DFT results

Task: estimate the r²SCAN-L result for Ba<sub>2</sub>GePd<sub>3</sub> in R-3m, No. 166.
Answer: ρ 8.20 g cm⁻³ and density of states at the Fermi level 0.65 per eV per atom

Task: estimate the r2SCAN result for AuRuTa<sub>2</sub> in P4/nmm, No. 129.
Answer: ρ 16.34 g cm⁻³

Task: estimate the r2SCAN result for C<sub>2</sub>GaMo<sub>3</sub> in P6<sub>3</sub>/mmc, No. 194.
Answer: ρ 8.74 g cm⁻³, signed distance to the hull of all other phases (positive above) 61 meV per atom and density of states at the Fermi level 0.47 per eV per atom

Q: What does r2SCAN give for Os<sub>4</sub>Sb in P2<sub>1</sub>/m, No. 11 (no spin)?
A: The ρ is 15.84 g cm⁻³, the E<sub>coh</sub> is 6.85 eV atom⁻¹ and the density of states at the Fermi level is 0.593 per eV per atom.

Q: What does r²SCAN+rVV10 give for BeMgTe<sub>2</sub> in P2/m, No. 10?
A: The ρ is 4.87 g cm⁻³, the signed distance to the hull of all other phases (positive above) is 177 meV per atom and the E<sub>coh</sub> is 3.25 eV atom⁻¹.

Q: What does r²SCAN+rVV10 give for Ruddlesden-Popper Mo<sub>2</sub>O<sub>7</sub>Sr<sub>3</sub> in I4/mmm, No. 139?
A: The ρ is 5.84 g cm⁻³, the signed distance to the hull of all other phases (positive above) is 1 meV per atom, the E<sub>coh</sub> is 5.91 eV atom⁻¹ and the density of states at the Fermi level is 0.35 per eV per atom.

Q: What does r2SCAN give for Au<sub>2</sub>Ti in I4/mmm, No. 139?
A: The ρ is 14.49 g cm⁻³, the signed distance to the hull of all other phases (positive above) is 5 meV per atom, the E<sub>coh</sub> is 4.33 eV atom⁻¹ and the density of states at the Fermi level is 0.41 per eV per atom.

Task: estimate the r2SCAN result for Mg<sub>3</sub>N<sub>3</sub>Y in R-3, No. 148.
Answer: ρ 3.62 g cm⁻³, signed distance to the hull of all other phases (positive above) 171 meV per atom and E<sub>coh</sub> 4.42 eV atom⁻¹

Task: estimate the r2SCAN result for BaNi2As2 in C2/m (no spin).
Answer: ρ 6.68 g cm⁻³, E<sub>coh</sub> 4.17 eV atom⁻¹ and density of states at the Fermi level 0.642 per eV per atom

Q: What does r2SCAN give for GeRuTi<sub>4</sub> in P1, No. 1?
A: The ρ is 6.32 g cm⁻³, the signed distance to the hull of all other phases (positive above) is 98 meV per atom, the E<sub>coh</sub> is 5.34 eV atom⁻¹ and the density of states at the Fermi level is 0.59 per eV per atom.

Task: estimate the r2SCAN result for BaGe<sub>2</sub>O<sub>4</sub> in Cmmm, No. 65.
Answer: ρ 5.14 g cm⁻³, signed distance to the hull of all other phases (positive above) 349 meV per atom, E<sub>coh</sub> 4.86 eV atom⁻¹ and density of states at the Fermi level 0.10 per eV per atom

Q: What does r²SCAN+D4 give for Ag<sub>2</sub>Se in P-3m1, No. 164?
A: The ρ is 7.78 g cm⁻³, the signed distance to the hull of all other phases (positive above) is 67 meV per atom and the density of states at the Fermi level is 0.06 per eV per atom.
In experiments on Ag2Se (naumannite, P212121), the density is 8.24 g/cm³ (calculated from X-ray cell).